DFT results

According to HSE06 hybrid DFT, a Si dangling bond (backed by three O) with added O near the interface of SiO2 on Si(001) (distance from interface 1 into the amorphous SiO₂: 3.1 Å) (remark: one site in one model; the site was built around H, so may be tight; a lower structure may be missing; the defect moves or rebonds away from this site; not checked against measurements) has a binding energy (positive if bound) relative to a free O atom (charge -1 before and after) of 7.49 eV, a binding energy (positive if bound) relative to a free O atom (Fermi level at the VBM of Si) of 5.71 eV, a binding energy (positive if bound) relative to a free O atom (Fermi level at mid-gap of Si) of 6.53 eV and a binding energy (positive if bound) relative to a free O atom (Fermi level at the CBM of Si) of 7.10 eV.